Calculated properties

1. LaNi₄Cu in No. 216, point defect Ag_Cu, 1 out of 4: HSE06 substitutional energy 0.0 eV
2. PdAu in No. 51, (100) surface, film thickness 11.7 Å: r2SCAN surface energy γ 1.2 J/m^2
3. In4GaP4Sb in Imm2, (100) surface, 4.2 Å film: HSE12s+SOC IP 4.9 eV
4. Mg₄ZnSSe₄ in No. 1: PET-MAD-S 1.6 (machine-learned potential) compression modulus 52 GPa
5. Y₂CuSe in No. 63, (100) surface, film thickness 3.9 Å: vdW-DF3-opt1 D(E) averaged from about 0.2 eV below to about 0.2 eV above E_F 1.146 states/eV per atom
6. La6Ag5Al in Cmmm: HSE06 D(E) averaged from about 0.4 eV below to about 0.4 eV above E_F 0.771 states/eV per atom
7. YPtZnAl2 in I4mm, neutral Al-on-Pt antisite, 25-atom cell, from the pure elements: PBEsol defect formation energy 1.7 eV
8. MgTiF6 in R-3: WC theoretical largest eigenvalue gap in the neighborhood of the Fermi level 4.706 eV, theoretical E_LUMO − E_HOMO 4.706 eV